Calculated properties

Compound	Symmetry	System	Method	Remark	Result
Sb2Se3(100) (Pnma)/CuAlTe2(001) (I-42d) junction	-	-	r2SCAN+rVV10	-	shortest distance across 3.60 Å
Na2SnIr2S6	C2/m	-	r2SCAN	-	field gradient Vzz (Ir) 6.66 ×10²¹ V/m²; field gradient's asymmetry (Ir) 0.33; quadrupole coupling size (Ir) 131 MHz; highest NQR line (Ir) 66.9 MHz
La6Au2N	No. 14	197Au nuclear gamma resonance (NGR) spectrum	r2SCAN	-	quadrupole splitting (Au) 2.35 mm/s; field gradient Vzz (Au) 21.9 ×10²¹ V/m²; field gradient's asymmetry (Au) 0.26
Sr6Sn2N	Fm-3m	-	r2SCAN	-	energy above hull 0.0 meV/atom; cohesive energy 3.22 eV/atom; formation energy with spin-orbit coupling -0.763 eV/atom
Sc4AuIn3	No. 123	197Au nuclear gamma resonance (NGR) spectrum	r2SCAN	-	quadrupole splitting (Au) 0.80 mm/s; field gradient Vzz (Au) 7.56 ×10²¹ V/m²; field gradient's asymmetry (Au) 0.00
ordered FeGa0.5Al0.5	No. 123	-	r2SCAN	-	electrons per atom (filled shells, Al 3p) 2.4; band centre from the Fermi level (filled shells, Al 3p) -4.46 eV
SrPt2In2	No. 12	-	r2SCAN	-	field gradient Vzz (Pt) 25.2 ×10²¹ V/m²; field gradient's asymmetry (Pt) 0.14
NiSnOS	No. 2	-	r2SCAN shifted to the HSE06 gap	-	refractive index at long wavelengths 3.13; electronic permittivity 9.81; refractive index at 589 nm 4.36; birefringence at long wavelengths 0.311; birefringence at 589 nm 0.934; onset of direct absorption at 1 per μm 2.03 eV
MoSi2(001) (I4/mmm)/SiO2(01-11) (P3_221) junction	-	-	r2SCAN+rVV10	this method failed a lab check: work of separation	work of separation 1.31 J/m²
EuSi2 in contact with SiGe(100)	-	-	r2SCAN	-	interface energy 0.89 J/m²
SnNS	P21/c	electrons	HSE06+SOC	-	Seebeck coefficient at 300 K (doping 1e+21 per cm³) -36 μV/K
amorphous Fe78B16C6	-	-	r2SCAN	a learned potential made the glass	Young's modulus 163.340 GPa